Calculated properties

r²SCAN predicts that PdInF5 (C2/c) has a maximum atomic magnetic moment μ_max of 1.38 Bohr magnetons, a saturation magnetization of 0.00 T and a FM stabilisation energy against the most favourable competing order of -41 meV per magnetic atom.